{"compound": "amorphous InGaZnO4 of low density (5.24 g/cm³)", "system": "O atom (neighbours Ga at 1.79 Å (which has 4 O), Ga at 1.87 Å (5 O), Zn at 1.91 Å (4 O)), defect-free, quenched sample 3", "method": "r2SCAN ΔSCF", "remark": "not checked against measurements; a learned potential made the glass", "core-level O 1s binding-energy shift (relative to its element's mean in the defect-free film) [eV]": -0.25}